{"formula": "clean (100) surface of MgO", "case": "surface Mg atom (bonded to 4 O, and to 2 F of the adsorbate; level with the adsorbate-free surface's top heavy atom; one of 2 alike) beside reacted hexafluorobutadiene (split into C4F5 (on Mg and O) and F (on Mg)), coverage 0.71 × 10¹⁴ cm⁻²", "xc": "PBEsol ΔSCF on r2SCAN+rVV10 geometries", "remark": "its lab check passed, but had no case like this; its calibration, in a metal, may not carry over; other products may be lower", "core-level Mg 2p3/2 binding energy (from the vacuum level of the adsorbate-free surface, calibrated to one measured line) [eV]": 54.05}